Pd(111) surface carrying 1.3 adsorbed bromine atoms per nm², with no termination before adsorption, reaction Br(g) → Br(surface), 0.79 nm² cell
functional: RPBE//r2SCAN+rVV10
remark: r2SCAN+rVV10 missed its lab check; its electronic state is in doubt; r2SCAN+rVV10's magnetism here may be an artefact
mean energy change of the reaction on going from zero to this coverage: -2.42 eV

rearranged form of fluorinated hexagonal La2O3(0001), with F, after adsorbing 5.0 HF per nm², reaction HF(g) → HF(surface, split or whole), 1.20 nm² cell
functional: rev-vdW-DF2//r2SCAN+rVV10
remark: not checked against measurements; a rebuilt layer, which a real surface needn't reach
mean energy change of the reaction on going from zero to this coverage: -1.52 eV
mean ΔE_rxn from 3.3 nm⁻² up to this coverage: -1.82 eV

initially bare Cu2O(111), after adsorbing 14.5 HCl per nm², reaction HCl(g) → HCl(surface, split or whole), 1.24 nm² cell
functional: rev-vdW-DF2//r2SCAN+rVV10
remark: not checked against measurements; a rebuilt layer, which a real surface needn't reach
mean energy change of the reaction on going from zero to this coverage: -1.14 eV
mean ΔE_rxn from 9.7 nm⁻² up to this coverage: -0.87 eV

rearranged fluorinated m-ZrO₂(1̄11) with surface F, after HF adsorption to a coverage of 6.0 nm⁻², reaction HF(g) → HF(surface, split or whole), 1.33 nm² cell
functional: r2SCAN+rVV10
remark: not checked against measurements; a rebuilt layer, which a real surface needn't reach
mean ΔE_rxn from 4.5 nm⁻² up to this coverage: -1.15 eV

Ir(100) surface carrying 6.8 adsorbed nitrogen atoms per nm², with no termination before adsorption, reaction NH3(g) → N(surface) + 3/2 H2(g), 1.18 nm² cell
functional: r2SCAN+rVV10
remark: this method missed its lab check
mean energy change of the reaction on going from zero to this coverage: 0.73 eV

initially bare NbN(100) with 7.7 N per 100 Å² replaced by O, reaction N(surface) + H2O(g) + 1/2 H2(g) → O(surface) + NH3(g), 0.78 nm² cell
functional: rev-vdW-DF2//r2SCAN+rVV10
remark: not checked against measurements; a rebuilt layer, which a real surface needn't reach
mean energy change of the reaction on going from zero to this coverage: -0.28 eV
mean ΔE_rxn from 5.2 nm⁻² up to this coverage: -0.40 eV

rearranged fluorinated wurtzite ZnO(101̄0) with surface F, after HF adsorption to a coverage of 0.7 nm⁻², reaction HF(g) → HF(surface, split or whole), 1.34 nm² cell
functional: r2SCAN+rVV10
remark: not checked against measurements; a rebuilt layer, which a real surface needn't reach
mean energy change of the reaction on going from zero to this coverage: -0.89 eV

(112̄0) face of 4H-SiC, initially bare, after uptake of 14.9 O per square nanometre, reaction 1/2 O2(g) → O(surface), 1.07 nm² cell
functional: rev-vdW-DF2//r2SCAN+rVV10
remark: r2SCAN+rVV10 missed its lab check on metals; a lower structure may exist; a rebuilt layer, which a real surface needn't reach
mean energy change of the reaction on going from zero to this coverage: -3.85 eV
mean ΔE_rxn from 7.5 nm⁻² up to this coverage: -3.41 eV

Ge(111), with one H on each top Ge atom, after replacing 2.4 H per nm² by Br, reaction H(surface) + HBr(g) → Br(surface) + H2(g), 1.25 nm² cell
functional: HSE06//r2SCAN+rVV10
remark: r2SCAN+rVV10 missed its lab check on metals
mean energy change of the reaction on going from zero to this coverage: -0.70 eV
mean ΔE_rxn from 0.8 nm⁻² up to this coverage: -0.69 eV

C54-type TiSi₂(001), clean and reconstructed, after O adsorption at 3.8 nm⁻², reaction O(g) → O(surface), 1.57 nm² cell
functional: rev-vdW-DF2//r2SCAN+rVV10
remark: not checked against measurements; a rebuilt layer, which a real surface needn't reach
mean energy change of the reaction on going from zero to this coverage: -7.16 eV

Nb(110) surface carrying 4.3 adsorbed sulfur atoms per nm², with no termination before adsorption, reaction H2S(g) → S(surface) + H2(g), 0.92 nm² cell
functional: RPBE//r2SCAN+rVV10
remark: r2SCAN+rVV10 missed its lab check
mean energy change of the reaction on going from zero to this coverage: -2.92 eV

F-for-OH exchanged GaN(101̄0) at 1.0 per nm², with one OH on each top Ga and one H on each top N before the exchange, reaction OH(surface) + HF(g) → F(surface) + H2O(g), 0.99 nm² cell
functional: rev-vdW-DF2//r2SCAN+rVV10
remark: not checked against measurements
mean energy change of the reaction on going from zero to this coverage: -0.22 eV

S-substituted monoclinic WO₃(001) (3.7 O/nm² replaced, initially bare surface), reaction O(surface) + 1/2 S2(g) → S(surface) + 1/2 O2(g), 1.08 nm² cell
functional: HSE06//r2SCAN+rVV10
remark: not checked against measurements
mean energy change of the reaction on going from zero to this coverage: 1.81 eV

F-covered cubic TaN(100) at a coverage of 7.8 F atoms/nm², starting from the clean surface, reaction 1/2 F2(g) → F(surface), 0.77 nm² cell
functional: RPBE//r2SCAN+rVV10
remark: not checked against measurements; r2SCAN+rVV10's magnetism here may be an artefact; the starting surface has a lower form
mean energy change of the reaction on going from zero to this coverage: -4.16 eV
mean ΔE_rxn from 5.2 nm⁻² up to this coverage: -3.96 eV

rearranged form of bare β-Si3N4(0001), after adsorbing 2.7 Cl per nm², reaction Cl(g) → Cl(surface), 1.50 nm² cell
functional: HSE06//r2SCAN+rVV10
remark: not checked against measurements; a rebuilt layer, which a real surface needn't reach; its edge-sharing tetrahedra may be unusually reactive
mean energy change of the reaction on going from zero to this coverage: -3.36 eV

initially bare amorphous Al2O3, after replacing 7.2 O per nm² by S, reaction O(surface) + H2S(g) → S(surface) + H2O(g), 1.11 nm² cell
functional: r2SCAN+rVV10
remark: not checked against measurements; a rebuilt layer, which a real surface needn't reach; one patch of a glass that a learned potential made
mean energy change of the reaction on going from zero to this coverage: 0.65 eV
mean ΔE_rxn from 5.4 nm⁻² up to this coverage: 0.87 eV

Si₀.₅Ge₀.₅(100) p(2×2) buckled-dimer surface with 3.3 O atoms nm⁻² adsorbed on the initially clean surface, reaction 1/2 O2(g) → O(surface), 1.23 nm² cell
functional: RPBE//r2SCAN+rVV10
remark: r2SCAN+rVV10 missed its lab check on metals; a rebuilt layer, which a real surface needn't reach; one random arrangement of the alloy
mean energy change of the reaction on going from zero to this coverage: -3.29 eV
mean ΔE_rxn from 1.6 nm⁻² up to this coverage: -3.40 eV

Au(111) surface carrying 10.3 adsorbed oxygen atoms per nm², with no termination before adsorption, reaction 1/2 O2(g) → O(surface), 0.87 nm² cell
functional: rev-vdW-DF2//r2SCAN+rVV10
remark: r2SCAN+rVV10 missed its lab check; a rebuilt layer, which a real surface needn't reach
mean energy change of the reaction on going from zero to this coverage: -0.17 eV
mean ΔE_rxn from 6.9 nm⁻² up to this coverage: -0.19 eV

initially bare Si(100), with buckled dimers (p(2×2)), after adsorbing 3.4 S per nm², reaction S(g) → S(surface), 1.18 nm² cell
functional: r2SCAN+rVV10
remark: this method missed its lab check on metals; a rebuilt layer, which a real surface needn't reach
mean energy change of the reaction on going from zero to this coverage: -4.89 eV

initially bare rutile TiO2(110), after replacing 1.7 O per nm² by S, reaction O(surface) + H2S(g) → S(surface) + H2O(g), 1.15 nm² cell
functional: r2SCAN+rVV10
remark: not checked against measurements; sensitive to the slab's thickness
mean energy change of the reaction on going from zero to this coverage: 0.68 eV
mean ΔE_rxn from 0.9 nm⁻² up to this coverage: 0.68 eV

F/ZrN(100) with 2.4 F atoms nm⁻² adsorbed on the originally clean surface, reaction HF(g) → F(surface) + 1/2 H2(g), 0.84 nm² cell
functional: RPBE//r2SCAN+rVV10
remark: not checked against measurements
mean energy change of the reaction on going from zero to this coverage: -2.01 eV

Rh(111) surface carrying 12.1 adsorbed nitrogen atoms per nm², with no termination before adsorption, reaction 1/2 N2(g) → N(surface), 0.75 nm² cell
functional: r2SCAN+rVV10
remark: this method missed its lab check; a rebuilt layer, which a real surface needn't reach; r2SCAN+rVV10's magnetism here may be an artefact
mean energy change of the reaction on going from zero to this coverage: 0.23 eV
mean ΔE_rxn from 8.0 nm⁻² up to this coverage: 0.89 eV

GeO₂(110) (rutile, initially clean) following 1:2 O-to-Cl exchange of 3.7 O/nm², reaction O(surface) + 2 HCl(g) → 2 Cl(surface) + H2O(g), 1.07 nm² cell
functional: RPBE//r2SCAN+rVV10
remark: not checked against measurements; sensitive to the slab's thickness
mean energy change of the reaction on going from zero to this coverage: 0.12 eV
mean ΔE_rxn from 2.8 nm⁻² up to this coverage: 1.20 eV

Ru(101̄0) surface carrying 13.1 adsorbed sulfur atoms per nm², with no termination before adsorption, reaction S(g) → S(surface), 0.92 nm² cell
functional: rev-vdW-DF2//r2SCAN+rVV10
remark: r2SCAN+rVV10 missed its lab check; a rebuilt layer, which a real surface needn't reach; r2SCAN+rVV10's magnetism here may be an artefact
mean energy change of the reaction on going from zero to this coverage: -4.86 eV

F/HfN(100) with 1.2 F atoms nm⁻² adsorbed on the originally clean surface, reaction F(g) → F(surface), 0.81 nm² cell
functional: rev-vdW-DF2//r2SCAN+rVV10
remark: not checked against measurements
mean energy change of the reaction on going from zero to this coverage: -6.34 eV

hydroxylated monoclinic HfO₂(001) surface bearing 7.6 bridging OH/nm², after 1.9 OH/nm² were substituted by Br, reaction OH(surface) + 1/2 Br2(g) → Br(surface) + 1/2 O2(g) + 1/2 H2(g), 1.05 nm² cell
functional: r2SCAN+rVV10
remark: not checked against measurements
mean energy change of the reaction on going from zero to this coverage: 1.93 eV

W(110), with half a layer of O in threefold hollows (2×1), after adsorbing 3.5 Cl per nm², reaction HCl(g) → Cl(surface) + 1/2 H2(g), 1.13 nm² cell
functional: RPBE//r2SCAN+rVV10
remark: r2SCAN+rVV10 missed its lab check
mean energy change of the reaction on going from zero to this coverage: -0.90 eV

AlN(0001), with three F for every four top Al atoms, after adsorbing 2.0 HF per nm², reaction HF(g) → HF(surface, split or whole), 1.00 nm² cell
functional: r2SCAN+rVV10
remark: not checked against measurements; a rebuilt layer, which a real surface needn't reach; the polar slab has an unscreened field
mean energy change of the reaction on going from zero to this coverage: -2.16 eV
mean ΔE_rxn from 1.0 nm⁻² up to this coverage: -2.53 eV

Al(100) surface carrying 3.1 adsorbed sulfur atoms per nm², with no termination before adsorption, reaction H2S(g) → S(surface) + H2(g), 1.27 nm² cell
functional: r2SCAN+rVV10
remark: this method missed its lab check; a rebuilt layer, which a real surface needn't reach
mean energy change of the reaction on going from zero to this coverage: -1.88 eV

F/GaAs(110) with 11.8 F atoms nm⁻² adsorbed on the originally clean surface, reaction HF(g) → F(surface) + 1/2 H2(g), 1.35 nm² cell
functional: rev-vdW-DF2//r2SCAN+rVV10
remark: r2SCAN+rVV10 missed its lab check on metals; a rebuilt layer, which a real surface needn't reach
mean energy change of the reaction on going from zero to this coverage: -0.58 eV

HF-treated MoO₃(010) (alpha phase, bare before treatment, 5.4 molecules adsorbed per nm²), reaction HF(g) → HF(surface, split or whole), 1.29 nm² cell
functional: RPBE//r2SCAN+rVV10
remark: not checked against measurements; a rebuilt layer, which a real surface needn't reach; the slab may be too thin
mean energy change of the reaction on going from zero to this coverage: -0.30 eV
mean ΔE_rxn from 3.1 nm⁻² up to this coverage: -0.52 eV

initially bare bixbyite Y2O3(111), after replacing 4.6 O per nm² by 2 Br each, reaction O(surface) + 2 HBr(g) → 2 Br(surface) + H2O(g), 1.94 nm² cell
functional: RPBE//r2SCAN+rVV10
remark: not checked against measurements; a rebuilt layer, which a real surface needn't reach
mean energy change of the reaction on going from zero to this coverage: -1.55 eV
mean ΔE_rxn from 3.1 nm⁻² up to this coverage: -0.46 eV